DFT results

1. gaseous VBr4, name: vanadium tetrabromide: ωB97M-V//ωB97X-D3(BJ) (remark: not checked against measurements; unsure, as CCSD(T) disagrees) VEA 3.92 eV, adiabatic electron affinity EA_ad 4.38 eV, vertical detachment energy of the anion 4.72 eV